Computed values

harmonic transition-state theory on r2SCAN+rVV10//rev-vdW-DF2 gives the surface reaction MoF5* + Si* → MoF4* + SiF* on tetragonal MoSi2(110) with a mixed Mo/Si surface termination (remark: the same calculation in rev-vdW-DF2 missed its lab check on barriers; a much lower path may exist) a log10 of the forward rate constant in s⁻¹ at 200 °C, per site at unit coverages of -1.1, a log10 of the forward rate constant in s⁻¹ at 300 °C, per site at unit coverages of 1.4, a log10 of the forward rate constant in s⁻¹ at 400 °C, per site at unit coverages of 3.1 and a log₁₀(k_−1/s⁻¹), reverse step, per site with θ = 1 for each reacting adsorbate, T = 300 °C of -6.4.
r2SCAN+rVV10 gives a polar o-phase (Pca21) ZrO2 (001) layer between two grounded Co-terminated CoSi2 (001) contacts (8 cation planes thick, fluorite-type CoSi2 strained to fit the film, abrupt single-domain model, polarization counted from cubic fluorite, polarized from bottom to top, with one O moved from the film's outermost layer into the electrode at the top interface, one per 53 Å², neutral cell, planes counted from the interface that the polarization points away from) (remark: not checked against measurements) a DOS(EF) of cation plane 7 of 0.013 per eV per cation and a DOS(EF) of cation plane 8 of 0.13 per eV per cation.
RPBE//r2SCAN+rVV10 predicts that the etch step PF3(g) → F (on 2 Hf) + PF2 (on 1 Hf and 1 O), with the surface's Hf-O parted (PF3 breaking its P-F bond) on clean (001) facet of m-HfO2 (1.06 nm² cell) (remark: not checked against measurements; the surface is metastable, as it has a lower form) has a barrier height measured from the adsorbed state of 0.15 eV, an energy of the TS referenced to the separated reactants of 0.30 eV, a backward reaction barrier of 2.19 eV and an overall barrier (largest rise from any state to a later one) of 0.30 eV.
harmonic transition-state theory on optB88-vdW//rev-vdW-DF2 gives the reaction Ta(N(CH3)2)5* + H* → Ta(N(CH3)2)4* + HN(CH3)2* on N-terminated ε-TaN(10-11) (remark: the same calculation in rev-vdW-DF2 missed its lab check on barriers; the barrier may be far too high, as the path may not begin at the reactant's lowest pose; only an estimate, as no saddle converged) a log10 of the forward rate constant in s⁻¹ at 200 °C, per site at unit coverages of -4.0, a log10 of the forward rate constant in s⁻¹ at 300 °C, per site at unit coverages of -0.8, a log10 of the forward rate constant in s⁻¹ at 400 °C, per site at unit coverages of 1.4 and a log₁₀(k_−1/s⁻¹), reverse step, per site with θ = 1 for each reacting adsorbate, T = 300 °C of -14.8.
DD-r2SCAN gives the complex formed by a substitutional C impurity and an interstitial Cl atom in silicon (net spin 1 μB at charge 0 and 0 μB at charge -1, in a metastable form at charge 0) (remark: it has rearranged away from the named sites; from an extrapolated curve; such barriers missed their lab check, and real ones can be far lower) a classical hole capture barrier at charge -1 from the configuration coordinate diagram of 1.70 eV.
optB88-vdW//rev-vdW-DF2 gives HMe-amd adsorbed on Al-terminated NiAl(100) (HMe-amd: N,N'-dimethylacetamidine) (remark: the same calculation in rev-vdW-DF2 missed its lab check on binding energies) a harmonic Gibbs free energy of adsorption at 10 Pa and 200 °C of -1.70 eV, a harmonic Gibbs free energy of adsorption at 10 Pa and 300 °C of -1.37 eV and a harmonic Gibbs free energy of adsorption at 10 Pa and 400 °C of -1.05 eV.
r2SCAN+rVV10//rev-vdW-DF2 gives IrCl(CO)3 adsorbed on the Al/Ir-terminated (110) surface of IrAl precovered with Al at 3.9 nm⁻² (1.02 nm² cell) (remark: the same calculation in rev-vdW-DF2 missed its lab check on clean surfaces; an adsorbed state may be short-lived; it may split as it lands; the clean surface was searched harder than the layer) a weakening of adsorption relative to the clean surface (positive if weaker) of 0.26 eV.
HSE gives Mg on Ga's site near the interface of amorphous HfO2 on amorphous InGaZnO4 (3.1 Å into the amorphous InGaZnO4 from interface 1) (remark: one site in one model; a metastable level; includes a wider rearrangement of the stack; this method missed its lab check) a (0/-1) charge transition level above the a-InGaZnO4 VBM of 1.22 eV.
r2SCAN+rVV10 predicts that initially bare tetragonal SrTiO3(001), SrO-ended, after adsorbing 5.0 HCl per nm² (1.21 nm² cell) (remark: a rebuilt layer, which a real surface needn't reach) has a back-bond scission count per cell of 12.
PBEsol on HSE06 geometries predicts that the complex formed by Hf-site La and Hf-site Ta in ordered Hf0.5Zr0.5O2 (space group Pc) (polar orthorhombic phase, Hf and Zr in alternate (001) planes, charge +1, spin 1/2, about C1 symmetry, nucleus: O with 1 O at 2.08 Å, 1 Hf at 2.10 Å, 1 Zr at 2.10 Å and 1 La at 2.32 Å, with the most spin) (remark: a lower, rearranged state exists) has a ¹⁷O isotropic hyperfine coupling constant of -37.9 MHz, a ¹⁷O dipolar hyperfine coupling T (A∥ = a_iso + 2T) of -69.3 MHz, a ¹⁷O quadrupole coupling constant of -6.71 MHz and a spin density integrated over the atom's Voronoi cell of 0.434 electrons.
RPBE on rescaled r2SCAN geometries predicts that cleavage through a sheet of Be on Cu sites in the (100) plane of Cu (space group Fm-3m) (3.92 Be per nm² or 1 per 4 primitive cells of the plane, neutral cell, cut between atomic planes 1.79 Å apart) (remark: not checked against measurements) has an energy per unit cross-sectional area to cleave into two relaxed surfaces of 2.58 J m⁻².
rev-vdW-DF2 predicts that an ordered monolayer of the silanetriol C8H20O3Si (O-H* + R-Si(OH)3 → O-Si(OH)2R* + H2O, R = octyl) on hydroxylated alpha-Al2O3(1-102), 4.1 terminal OH nm⁻² and 4.1 bridging OH nm⁻² (4.11 molecules per nm², 1 per cell) (remark: the silanes aren't cross-linked; protons moved, so the layer isn't quite the equation's product) has a no. of gauche bonds in tails of 0 per cell, a mean count of surface attachment bonds of 2 per molecule, a length of the bond between the molecule's silicon atom and the surface oxygen atom of 1.63 Å and a length of the bond between the molecule's oxygen atom and the surface aluminum atom of 1.79 Å.
HISS predicts that the complex formed by Si-site As and a Si vacancy defect in 4H-silicon carbide (on the hexagonal site of Si and the quasi-cubic site of Si, net spin 1 μB at charge -2 and 0 μB at charge -3, in a metastable form at charge -2) (remark: this method missed its lab check) has a (−2/−3) level relative to the valence band maximum of 3.10 eV and a (−2/−3) level's depth below the conduction band minimum of 0.58 eV.
r2SCAN+rVV10 gives tetragonal Hf0.5Zr0.5O2:Al,P (P42/nmc, 3.12% Al and 3.12% P relative to all cations) (stress-free, one quasi-random Hf15Zr15AlPO64 cell) (remark: the tetragonal cell is distorted, and is tetragonal only on average) an ECN of P of 4.0, an average bond distance of P to its bonded neighbors of 1.562 Å, an ECN of O of 3.1 and an average bond distance of O to its bonded neighbors of 2.085 Å.
HISS + one-dimensional multiphonon theory with HSE06 coupling predicts that Sc on Zr's site in monoclinic ZrO2 (space group P21/c) (net spin 1 μB at charge 0 and 0 μB at charge -1) (remark: the same atoms are lower as another defect; the host also self-traps holes; from an extrapolated curve; near or past the s-wave limit, so it only shows fast capture; such values missed their lab check badly, and real capture can be far faster) has a direct multiphonon hole capture cross-section at 300 K, charge state -1 of 1.3e-12 cm².
PBEsol ΔSCF on r2SCAN+rVV10 geometries predicts that a C atom (in a molecule with no bond to the surface; bonded to 3 H and C; one of 4 alike) of intact adsorbed SiH3(NiPr2) on a-SiO2 (4.1 OH/nm²) (coverage 0.69 per nm²) (remark: not checked against measurements; one small patch, and a learned potential made the glass; the surface is metastable, as it has a lower form; at best metastable, as a reacted form is lower) has a C 1s BE shift (reference: C attached to C and 3 H in SiH3(NiPr2) vapor) of 0.05 eV.
transition-state theory on rev-vdW-DF2//r2SCAN+rVV10 gives the etch step *YF3 + *O + HF(g) + HF(g) → *YF3-F + *O-H + HF(g) (HF splitting its H-F bond over YF3 and O, with a second HF as the proton's relay) on fluorinated bixbyite Y2O3(111), with 9.3 F per nm² (1.94 nm² cell) (remark: not checked against measurements; the products lie above the transition state; the surface has many forms, and lower ones may exist) a log10(k/s⁻¹) for barrier crossing from the adsorbed state at 25 °C of -3.6, a log10(k/s⁻¹) for barrier crossing from the adsorbed state at 250 °C of 3.6 and a log10(k/s⁻¹) for barrier crossing from the adsorbed state at 600 °C of 7.5.
r2SCAN on HSE06 geometries predicts that Al-site Tc in aluminum nitride (charge -1, spin 5/2, about C3v symmetry, nucleus: Al with 4 N at 1.84 to 1.90 Å, 3.15 Å from the atom with the most spin, mean of 3 alike) has a ²⁷Al quadrupolar coupling constant of -2.54 MHz and a spin density integrated over the atom's Voronoi cell of 0.014 electrons.
DD-r2SCAN predicts that the complex formed by Si-site B and Si-site Ge in β-silicon nitride (in its lowest form at each charge) (remark: not checked against measurements) has a defect relaxation volume for q = 0 of -2.5 Å^3.
r²SCAN gives a free-standing 2.2 nm thick (0001) film of NbSi2 (space group P6222) (10 atomic layers, 300 K, current along [10-10]) (remark: not checked against measurements) a ballistic conductance per unit width at E − EF = -0.2 eV of 10.5 G₀/nm, a ballistic conductance per unit width at E − EF = -0.1 eV of 10.6 G₀/nm, a ballistic conductance per unit width at E − EF = +0.1 eV of 9.22 G₀/nm and a ballistic conductance per unit width at E − EF = +0.2 eV of 8.98 G₀/nm.
B2GP-PLYP-D3(BJ)//ωB97X-D3(BJ) gives the dissociation of AsCl2(NiPr2) into AsCl(NiPr2) and Cl in the gas phase (remark: not checked against measurements) a bond dissociation energy (BDE) at 0 K of 3.29 eV.
rev-vdW-DF2 predicts that RuO4 on an otherwise clean Al(111) surface (coverage 0.91 per nm², intact) (remark: at best metastable, as a reacted form is lower in r2SCAN+rVV10) has a shortest bond from adsorbate O to surface Al of 1.75 Å.
rev-vdW-DF2 gives the elementary step SiCl4* → SiCl3* + Cl* on the Si termination of NiSi2(111) at 15.6 nm⁻² Ni precoverage (1.15 nm² cell) (remark: not checked against measurements) a reaction energy at infinite separation of the adsorbed species of -1.05 eV.
r2SCAN+rVV10 gives a Si dangling bond back-bonded to three O atoms near the SiO2/Si(110) interface (4.3 Å into the amorphous SiO2 from interface 2, total charge 0, reaction: Si-H + H2O → Si-OH + H2) (remark: one path at one site in one model; may include a change elsewhere in the stack; not checked against measurements) an activation energy for the reverse reaction, Ea,r of 2.12 eV.